DFT results

| formula | theory | remark | result |
|---|---|---|---|
| InAs(110)–ZrGa₂ interface | r2SCAN with HSE06 band edges | this method failed its lab check | n-type barrier height -0.55 eV; p-type barrier height 0.80 eV |
| Ru(0001) [P6₃/mmc] with a MgF₂(101) [P4₂/mnm] overlayer | r2SCAN+rVV10 | this method missed its lab check | optical dielectric constant of the film along the surface normal 1.98 |
| zinc blende-structured BN(110)/Rh(001) interface | r2SCAN+rVV10 | this method failed its lab check | ideal work of separation (W_sep) 2.53 J/m2; adhesion energy W_ad (capped at twice the metal's surface energy) 2.53 J/m2; Young contact angle θ_Y 100 degrees |
| Zr(0001) on Ta-ended Ta2B(001) (CuAl2 structure) | r2SCAN+rVV10 | - | ideal work of separation (W_sep) 4.07 J/m2; adhesion energy W_ad (capped at twice the metal's surface energy) 3.90 J/m2; Young contact angle θ_Y 0 degrees; film–substrate separation 2.53 Å |
| LaScO₃(100)/Mg(0001) interface | r2SCAN+rVV10 | - | film–substrate separation 1.65 Å |
| AlGaN₂(100) [Pmc2₁] [wurtzite (11-20)] with a Bi₂Te₃(0001) [R-3m] overlayer | r2SCAN+rVV10 | - | separation work 0.45 J/m2; smallest cross-interface atomic separation 2.88 Å; interface dipole -0.50 eV |
| TaGe₂(0001) [P6₂22] with a ThSe(100) [Fm-3m] overlayer | r2SCAN+rVV10 | - | separation work 2.17 J/m2; smallest cross-interface atomic separation 2.76 Å; contact potential difference Φ(ThSe) − Φ(TaGe₂) -1.87 eV |
| a-HfO₂ with a Ba₃Ir metal gate | r²SCAN | a learned potential made the glass; this method failed a lab check: effective work function on HfO₂ | effective metal work function 3.208 eV |